Simulation summary

low-cristobalite SiO2(101) (single-silanol coverage: 4.9 nm⁻²), band of the O-C stretch of CH2 bonded to C and O (mixed with the rock of CH3 bonded to C; the 2nd highest in wavenumber of 3 such; one mode per cell) at the reacting site after the step O-H* + Hf(OEt)4 → O-Hf(OEt)3* + EtOH, 1.6 nm² supercell
functional: PBEsol
remark: not checked against measurements; the product may have lower forms
infrared intensity (per cell, field normal to the surface): 2.1 km/mol